Computed values

Crystal	Symmetry	Case	Theory	Remark	Result
(10-10)-oriented Ga6Au3Sr2 surface	P-62m	film thickness 13.6 Å	PBEsol	-	surface energy 0.88 J/m2
Al10Cu2Pt3	I4/mmm	neutral Al-site vacancy (next to 4 Cu), 30 atoms per supercell	r2SCAN	-	mean outward shift of the defect site's first shell of neighbours 0.012 Å; largest shift of a host atom 0.056 Å
Al2GaCu3Se6	C2	Sn replacing Al (site 1 of 3), 1 in every 8 substituted	HSE06	doubtful: a missing or small moment may come from starting with too little spin, or none	calculated widest gap near the Fermi level 0.873 eV; calculated gap between filled and empty levels 0.000 eV; net spin moment of the cell 0.000 μB; largest spin moment on one atom 0.000 μB
(0 0 1)-oriented Sn4Ni2Pd surface	C2/m	film thickness 5.1 Å	PBEsol	-	work function 4.41 eV
PtSn2S6	C2/m	two-dimensional (2D) nanosheet, number of layers: 1	r2SCAN+rVV10	-	electron affinity 4.90 eV
Ga6AlP3As4	Cm	Ti substituting for Ga (site 3 of 6), 1 in 18	r2SCAN	-	substitution energy 0.53 eV
CaMg5Se6	C2/m	-	PBEsol	-	calculated widest gap near the Fermi level 2.143 eV; calculated gap between filled and empty levels 2.143 eV
GaCo2Y2	Cmmm	-	r2SCAN	doubtful	lowest optical phonon at the zone centre (negative if imaginary) 105.3 cm⁻¹